Calculated properties

Task: estimate the harmonic transition-state theory on r2SCAN+rVV10//rev-vdW-DF2 result for the reaction N2H4* → NH2NH* + H* on Ru(0001) precovered with 1.3 chd per nm² (1.59 nm² cell, chd: 1,3-cyclohexadiene) (remark: the same calculation in rev-vdW-DF2 missed its lab check on clean surfaces' barriers; the search may have missed a lower arrangement of the layer; any barrier to entering the layer is left out).
Answer: log10 of the reaction probability per collision from the gas (300 °C, if the layer doesn't block it) 0.0